Simulation summary

CsHg2AlTe4 (P3121)
functional: HSE06
calculated minimum direct band gap: 1.93 eV

CaCd2Sb2 (P-3m1)
functional: r2SCAN+rVV10
bulk modulus K: 47 GPa

La7Te8 (Fm-3m)
functional: r2SCAN with the coupling to phonons
γ (r2SCAN): 22.75 mJ/(mol K²)

La2AcTa3O12 (Cmc21)
functional: r²SCAN
modulus of rigidity: 71 GPa
elastic modulus: 182 GPa

ScNb9 (P4/m)
functional: r²SCAN
magnetic moment per atom: 0.00 μB/atom

BeZrO3 (R-3c), temperature: 300
functional: r²SCAN
max. principal κ_L (300 K, BTE, r2SCAN): 13.89 W/(m K)
Tr(κ_L)/3 of the isotopically pure material at 300 K (BTE, r2SCAN functional): 13.95 W/(m K)
four-phonon scattering rate of heat-carrying phonons normalized to their total rate at 300 K (Boltzmann equation, r2SCAN functional): 3.9 %
phonon mean free path at 50% cumulative lattice thermal conductivity at 300 K (BTE, r2SCAN): 44.4 nm
a-axis lattice thermal conductivity at 300 K (r2SCAN, phonon BTE): 13.89 W/(m K)
r2SCAN lattice thermal conductivity κ_L in the b direction at 300 K from the phonon Boltzmann equation: 13.89 W/(m K)

Cs6CdTl6Ge6 (R-3), (01-12) slab
functional: PBEsol
remark: perhaps lowered by a distortion
surface energy per unit area: 0.16 J/m2

CuBe2CoO4 (P63/mmc)
functional: r2SCAN+U
modulus of rigidity: 107 GPa
elastic modulus: 274 GPa